ordered Hf0.5Ti0.5Cr2 (F-43m, #216), neutral antisite Hf on the Cr sublattice, supercell of 24 atoms by HSE06 -> density of states within about 0.4 eV of the Fermi level 0.521 states/eV per atom